Calculated properties

* MnB₂GeO₆ (R3̄), AFM stacking of FM (101̄0) layers: HISS net magnetic moment μ 0.0 Bohr magnetons per atom
* C3I6 (P-1): rVV10 density 4.801 g/cm^3, mean nearest-neighbour (NN) spacing 1.945 Å, lattice parameter a 8.086 Å, cell parameter along the b axis 8.499 Å, c-axis lattice parameter 8.695 Å, mean first-shell distance at the I site 2.218 Å
* rock-salt dipotassium disulfide: rSCAN DOS within ~0.2 eV of E_F 3.622 states/eV per atom, mean carrier speed at the Fermi energy 1.106 10⁵ m/s
* NaTaF6 (Fm-3m), +3% biaxial strain in the (111) plane: HSE06+BSE binding energy of the lowest Q = 0 exciton 4.641 eV, excitation energy of the lowest-lying bright excitonic state 5.249 eV, refractive index at 589 nm including excitonic effects 1.442
* ZrHfPb₂O₆ (Fm3̄m): LDA atomic volume 14 Å^3/atom
* Cr₂BaO₅ (Pmmn): PBEsol atomic volume 14 Å^3/atom
* Al₃Cu₂ (P3̄m1), uniaxial ε_[11̄00] = +2.4%, ε_⊥ = 0: EAM (force field) strain energy per atom 9.097 meV per atom, σ (uniaxial, tension positive) 8.297 GPa
* carbon dioxide (R3̄m), 0.5 GPa: HSE06+D3 absorption edge at α = 10 μm⁻¹ 9.973 eV, reflectance (589 nm) 3.515 %, optical constant n at 589 nm 1.462, extinction coefficient at 589 nm 0.000, optical constant n at 193 nm 1.581, extinction coefficient at 193 nm 0.000; vs expt.: CO2 (solid, Pa-3) at ambient pressure: refractive index = 1.41 (at 589 nm)
* B8AsP3Sb4 (C2): HSE06 calculated E_g (direct) 1.587 eV
* In2Al2SeS3 (C2/m), C2/m order with 60% unlike pairs: PBEsol E_form -0.7 eV per atom
* CaBeAsH (P3m1), on the lattice of CaBePH: PBEsol calculated band-gap energy 1.0 eV
* Bi₄Zn₂Sr₂CaBa (Cm): HSE06 calculated band-gap energy 0.3 eV
* Ag₂AuPd (P3̄m1): LDA atomic volume 19 Å^3/atom
* HgZn5 (P-62m): PET-OMat-S (machine-learned potential) (remark: without LO-TO splitting) ω_max(Γ) 186 cm⁻¹
* scheelite-type yttrium orthovanadate, uniaxial ε_[001] = -4.5%, ε_⊥ = 0: HSE06 calculated band-gap energy 4.5 eV; vs expt.: unstrained YVO4 (I41/amd): optical gap = 4.0 eV (approximate absorption edge)
* GaInAl2N4 (C2/m): SCAN+rVV10 calculated E_g (direct) 2.773 eV